DFT results

## FrAuSe2 (P4/mbm)
r2SCAN+rVV10 results
nearest neighbours (Au–Se): 2.49 Å
nearest neighbours (Fr–Se): 3.74 Å

## orthorhombic Ta2Ru5P (Pbam)
DFT (r2SCAN) results
reflectance (450 nm): 56 %
reflectance (550 nm): 52 %
reflectance (633 nm): 53 %
reflectance (650 nm): 53 %

## monoclinic Pt8Ga2Si (C2/m)
DFT (r2SCAN) results
field gradient Vzz (Ga): 7.49 ×10²¹ V/m²
field gradient's asymmetry (Ga): 0.43
quadrupole coupling size (Ga): 31.0 MHz
highest NQR line (Ga): 16.0 MHz
field gradient Vzz (Si): -1.30 ×10²¹ V/m²
field gradient's asymmetry (Si): 0.32

## tetragonal La4Te7 (P-42m)
r2SCAN+rVV10 results
interband ε2 (0.5 eV): 3.9
interband ε2 (0.75 eV): 1.1
interband ε2 (1 eV): 0.63
interband ε2 (1.25 eV): 0.64
interband ε2 (1.5 eV): 0.95
interband ε2 (2 eV): 2.7

## monoclinic Hg2P3Cl (C2/c)
DFT (r2SCAN) results
elastic constant (C44): 27.5 GPa
elastic constant (C55): 27.6 GPa
elastic constant (C66): 48.6 GPa
elastic constant (C15): -16.5 GPa
elastic constant (C25): -8.9 GPa
elastic constant (C35): -5.5 GPa

## monoclinic Na3Sc2InO6 (C2/m)
hybrid DFT (HSE06) results
computed band gap: 5.23 eV

## V8Os (I4/mmm)
DFT (r2SCAN) results
mean Bader basin volume (V): 12.3 Å³
mean Bader basin volume (Os): 20.8 Å³

## monoclinic Y3Ir3Si (C2/m)
DFT (r2SCAN) results
absorption of a small sphere in water (400 to 700 nm): 14 μm²/μm³
absorption of a small sphere in water (700 to 1350 nm): 4.3 μm²/μm³